{"compound": "2H-molybdenum ditelluride", "system": "2D sheet, 3 layers", "method": "LDA (VWN)", "CBM effective mass [m₀]": 0.54}
{"compound": "Sb1 Sc1 Se1 Te2", "space_group": "R3m", "system": "2D sheet, 3 layers", "method": "LDA", "remark": "doubtful", "D(E) averaged from about 0.2 eV below to about 0.2 eV above E_F [states/eV per atom]": 0.218}
{"compound": "Ge5 N8 Si1", "space_group": "Pm", "method": "PBE0", "calculated largest gap near E_F [eV]": 4.848, "calculated occupied-unoccupied gap [eV]": 4.848}
{"compound": "Ge1 Ni2 Si1(100)", "space_group": "Pmn21", "system": "5.1 Å film", "method": "PBE", "average nearest-neighbour interatomic distance [Å]": 2.288, "slab thickness d between the centres of the outermost atoms [Å]": 3.359, "shortest nearest-neighbor distance [Å]": 2.243}